Simulation summary

* AlF3 adsorbed on Al-terminated Al3Ti(110): rev-vdW-DF2 adsorption-induced change in zero-point energy 0.01 eV, net Bader charge of the adsorbate -1.15 e, work function shift on adsorption at 1 adsorbate per 1.4 nm² 0.52 eV, highest harmonic wavenumber of the adsorbate 770 cm^-1